Computed values

At the DD-RSH-CAM level, In substituting for Pb (site 2 of 2) in PbO in P212121 (1 in 16) shows a calculated widest gap near the Fermi level of 1.594 eV, a calculated gap between filled and empty levels of 1.594 eV, a net spin moment of the cell of 1 μB and a largest spin moment on one atom of 0.117 μB. As measured, undoped PbO (tetragonal, P4/nmm) has a band gap of 1.9 eV (indirect).
At the HSE level, phosphorus at the carbon position (P(C)) (4-fold site) in rhombohedral Al6 C3 N2 in #166 (1 in 12) (remark: doubtful) shows a calculated widest gap near the Fermi level of 0.592 eV, a net spin moment of the cell of 0.500 μB and a largest spin moment on one atom of 0.016 μB.
According to MACE-MPA-0 (machine-learned potential), a (110)-oriented surface of tetragonal Al4 Cu1 Ir3 in #123 (8.4 Å film) has a surface energy of 1.62 J/m².
According to LDA, zinc at the titanium position (Zn(Ti)) in AlB2-type TiB2 (1 in 8) (remark: doubtful: it includes the strain energy of another functional's geometry) has a substitution energy of 5.35 eV.